## FO6P2Sc (space group I-42d, no. 122)
r2SCAN, of the electrons alone, at long wavelengths results
RI: 1.599
birefringence: 0.039

## AlGeSc (space group I4/mmm, no. 139)
r2SCAN results
total magnetic moment per atom: 0.00 μ_B/atom

## BeBr4Sb (space group P-42c, no. 112)
r2SCAN+rVV10 results
atomic volume: 29.2 Å³/atom

## BiI2NaSr (space group I4/mmm, no. 139)
r2SCAN results
energy width ΔE of the transparent range above the lowest plasmon resonance: 0.42 eV
hyperbolic bandwidth: 1.81 eV
chroma: 52
CIE L*: 53
red–green coordinate a*: 48
b* (yellowness/blueness): 20

## rutile TiO2 (space group P42/mnm), gap: HSE06, wavelength: 589, thickness: 500
r2SCAN+rVV10 with independent particles and HSE06's gap results
ε∞ (IPA): 6.00
observed: electronic permittivity = 7 (rutile, single crystal, direction not clearly stated)

## post-perovskite CaO3Rh, wavelength: 633, thickness: 10
PBEsol, from the optical spectrum results
conduction-electron plasma energy: 1.40 eV

## Ba2GaTl3 (space group Cm, no. 8)
PBEsol results
electron-phonon-coupling-weighted log-average phonon energy: 7.4 meV
λep⟨(ħω)²⟩: 23 meV²

## FHOZn (space group Pmn21, no. 31)
r2SCAN results
total magnetic moment per atom: 0.00 μ_B/atom

## HfS6Ti2 (space group R-3, no. 148)
r2SCAN results
computed Eg: 0.59 eV

## B2KNaO4 (space group R3, no. 146)
r2SCAN results
computed Eg: 4.85 eV

## GeP2Pd3Sr3 (space group P-62m, no. 189), wavelength: 633, thickness: 10
r2SCAN results
b* (yellowness/blueness): 5
chroma: 6
integrated solar absorptance A_sol of an optically flat surface: 47 %
daylight transmission through a film of thickness 10 nm: 59 %
hyperbolic bandwidth: 0.22 eV

## CsNbF6 (space group R-3)
r2SCAN+rVV10 results
total magnetic moment per atom: 0.00 μ_B/atom